Calculated properties

fluorinated monoclinic HfO2(-111), with 18.3 F per nm², reaction Hf* + 4 F* + 2 CH3COOH(g) → Hf vacancy + HfF2(CH3COO)2(g) + 2 HF(g) at a top Hf atom (originally bonded to already come out onto the surface, 6.3 Å from its site, and has 6 F), in a rebuilt form of the surface, 1.31 nm² cell by RPBE//r2SCAN+rVV10 (remark: r2SCAN+rVV10 missed its lab check on which materials etch; the surface has many rebuilt forms, and lower ones may exist; the surface is metastable, as it has a lower form) -> overall reaction energy per atom removed 1.63 eV
bulk solid In2O3 [Ia-3], etch reaction 1/2 In2O3(s) + 3 HCl(g) + PMe3(g) → InCl3(PMe3)(g) + 1.5 H2O(g) by RPBE//r2SCAN+rVV10 (remark: only r2SCAN+rVV10 has a lab check's verdict; the last uptake includes an O atom's return to its site) -> overall reaction energy per atom removed -2.33 eV
(10-14) surface of MgCl2, reaction Mg* + 2 Cl* + CH3OH(g) → Mg vacancy + MgCl(OCH3)(g) + HCl(g) at a top Mg atom (originally bonded to 5 Cl), cell area 1.56 nm² by RPBE//r2SCAN+rVV10 (remark: r2SCAN+rVV10 missed its lab check on which materials etch) -> overall reaction energy per atom removed 2.85 eV
NiCl2(10-14), reaction Ni* + 2 Cl* + 2 PMe3(g) → Ni vacancy + NiCl2(PMe3)2(g) at a top Ni atom (originally bonded to 5 Cl), 1.44 nm² cell by r2SCAN+rVV10 (remark: not checked against measurements; another spin state is close in energy) -> overall reaction energy per atom removed 0.04 eV
(100) surface of HfF4, reaction Hf* + 4 F* + 3 Sn(acac)2(g) → Hf vacancy + HfF(acac)3(g) + 3 SnF(acac)(g) at a top Hf atom (originally bonded to 6 F), cell area 1.52 nm² by rev-vdW-DF2//r2SCAN+rVV10 (remark: r2SCAN+rVV10 missed its lab check on which materials etch) -> overall reaction energy per atom removed 1.92 eV
bulk ScF3 [Pm-3m], etch reaction ScF3(s) + 3 CH3OH(g) → Sc(OCH3)3(g) + 3 HF(g) by HSE06-D3(BJ)//r2SCAN+rVV10 (remark: only r2SCAN+rVV10 has a lab check's verdict) -> overall reaction energy per atom removed 5.21 eV
surface-fluorinated monoclinic HfO2(-111) (F coverage: 18.3 atoms/nm²), reaction Hf* + 4 F* + 3 Si(CH3)3(OCH3)(g) → Hf vacancy + HfF(OCH3)3(g) + 3 SiF(CH3)3(g) at a top Hf atom (originally bonded to already come out onto the surface, 6.3 Å from its site, and has 6 F), reconstructed surface, 1.31 nm² cell by RPBE//r2SCAN+rVV10 (remark: r2SCAN+rVV10 missed its lab check on which materials etch; the surface has many rebuilt forms, and lower ones may exist; the surface is metastable, as it has a lower form) -> overall reaction energy per atom removed 0.67 eV
bulk solid YF3 [Pnma], etch reaction YF3(s) + Hacac(g) → YF2(acac)(g) + HF(g) by rev-vdW-DF2//r2SCAN+rVV10 (remark: only r2SCAN+rVV10 has a lab check's verdict) -> overall reaction energy per atom removed 3.37 eV
amorphous Al2O3 with 7.2 F per nm², reaction Al* + 3 F* + 2 SiI4(g) → Al vacancy + AlFI2(g) + 2 SiFI3(g) at a top Al atom (originally bonded to 2 O and 2 F), 1.11 nm² cell by rev-vdW-DF2//r2SCAN+rVV10 (remark: r2SCAN+rVV10 missed its lab check on which materials etch; one patch of a glass that a learned potential made; the surface is metastable, as it has a lower form) -> overall reaction energy per atom removed 2.45 eV
GaF3(01-12) at its fivefold site, reaction Ga* + 3 F* + 2 HNMe2(g) → Ga vacancy + GaF(NMe2)2(g) + 2 HF(g) at a top Ga atom (originally bonded to 5 F), 2.01 nm² cell by rev-vdW-DF2//r2SCAN+rVV10 (remark: r2SCAN+rVV10 missed its lab check on which materials etch) -> overall reaction energy per atom removed 4.41 eV
bulk solid InF3 [R-3c], etch reaction InF3(s) + HNMe2(g) → InF2(NMe2)(g) + HF(g) by RPBE//r2SCAN+rVV10 (remark: only r2SCAN+rVV10 has a lab check's verdict) -> overall reaction energy per atom removed 2.39 eV
LiF(100), reaction Li* + F* + CH3CN(g) → Li vacancy + LiF(CH3CN)(g) at a top Li atom (originally bonded to 5 F), 1.18 nm² cell by ωB97M-V//r2SCAN+rVV10 (remark: not checked against measurements) -> overall reaction energy per atom removed 3.24 eV